DFT results

## OH-terminated amorphous SiO2 (4.1 OH nm⁻²), reaction O-[C2H6ClSi]* + MoCl5 → O-MoCl4* + [C2H6ClSi]Cl at a full inhibitor layer of dichlorodimethylsilane (bound by SiMe2Cl2 + H* → SiC2H6Cl* + HCl; 2.8 per nm²), 1.45 nm² cell
r2SCAN+rVV10 results
remark: an unconfirmed saddle; one patch of a glass that a learned potential made; the slab has a lower form
partial charge of the reacting O atom at the transition state from Bader analysis: -1.65 e
partial charge of the reacting Si atom at the transition state from Bader analysis: 2.95 e
partial charge of the reacting Mo atom at the transition state from Bader analysis: 2.08 e
partial charge of the reacting Cl atom at the transition state from Bader analysis: -0.62 e

## OH-terminated amorphous Al2O3 (7.2 OH nm⁻²), reaction AlMe3 → AlMe2* + Me* (AlMe3 = trimethylaluminium) at a full inhibitor layer of aniline (bound by aniline + OH* → C6H6N* + H2O; 4.5 per nm²), less one molecule per cell,, 1.11 nm² cell
r2SCAN+rVV10 results
remark: one patch of a glass that a learned potential made; the slab has a lower form
partial charge of the reacting O atom at the transition state from Bader analysis: -1.74 e
partial charge of the reacting C atom at the transition state from Bader analysis: -0.82 e

## OH-terminated amorphous HfO2 (6.7 OH nm⁻²), reaction O-H* + MoO2Cl2 → O-MoO2Cl* + HCl at a full inhibitor layer of ethanol (bound by EtOH + OH* → C2H5O* + H2O; 5.9 per nm²), less one molecule per cell,, 1.19 nm² cell
r2SCAN+rVV10 results
remark: an unconfirmed saddle; one patch of a glass that a learned potential made
partial charge of the reacting O atom at the transition state from Bader analysis: -1.16 e